HISS gives the RbK2P(110) surface [#225] (8.4 Å film) a computed band gap of 0.6 eV. r2SCAN predicts that RbCdBiBr5Cl [#1] has an energy of mixing from RbCdBiBr6 and RbCdBiCl6 in the P312 structure of -0.479 meV/atom. r2SCAN gives a (10-10)-cut slab of Sr2Zn6Ga3 (about 13 Å thick (on the ordered crystal's own axes), with Al for the outermost Ga) a density of states within about 0.2 eV of the Fermi level of 0.404 states/eV per atom. BEEF-vdW gives the Ni7GaAs2(100) surface [#139] (5.4 Å film) (remark: doubtful: the cells may differ in a second way, such as a distortion that only some of them made, so their differences needn't come from the stated change) a density of states within about 0.2 eV of the Fermi level of 0.737 states/eV per atom. LDA predicts that a 2D slab of FeCuO [#129] (2 layers) (remark: not the ground state) has a density of states within about 0.2 eV of the Fermi level of 0.729 states/eV per atom, a spin polarisation near the Fermi level of -39.14 % and a largest spin moment on one atom of 2.780 μB. v2-sregTM predicts that the Mg3Y3Ir2Au(10-10) surface [#189] (19.1 Å film) has a work function of 3.1 eV. optB88-vdW gives corundum-type Ti2O3 [#167] (remark: doubtful: it includes the strain energy of another functional's geometry) a formation energy of -3.3 eV/atom. When Ti2O3 (R-3c) is measured, the formation enthalpy is -1520.9 kJ/mol, or -3.1526 eV/atom (β, 298 K). HSE06 gives the MgCN2(11-20) surface [#194] (4.9 Å film) an electron affinity of 1.8 eV.